compound	symmetry	case	functional	remark	volume [Å³/atom]
BaSiO3	R-3m	+1.5% biaxial strain in the (0001) plane	rigid-ion Morse (force field)	-	12.6
La2Fe2O3S2	No. 139	ε_[110] = +1.2%, uniaxial	PET-OMat-S (machine-learned potential)	-	17.0
CrV2MoN4	No. 164	biaxially strained by +1% in the (0001) plane	DFT-PBEsol	-	8.7
Mn2CoPt2Ni	No. 99	-	DFT-PBEsol	not the ground state	13.0
Sr2Pt3ZnGe4	No. 115	-	HSE12	-	19.7
HfZr2PdNi3As4	No. 6	-	DFT-PBEsol	-	16.1
Mg2SnZnO4	No. 10	at 16 GPa	hybrid DFT (HSE06)	-	10.3
Ca3AlO4F	No. 140	-	DFT (r2SCAN)	-	12.2
V3Ni	No. 223	biaxially strained by +1.2% in the (001) plane	MEAM (force field)	-	13.3
Ag3BiSe4	No. 121	-	DFT (r2SCAN)	-	28.3
InAl2As2Sb	Cm	-	r²SCAN+SOC	-	26.7
ZrCu2Sn	No. 194	biaxially strained by -2.4% in the (0001) plane	PET-OMat-S (machine-learned potential)	-	16.7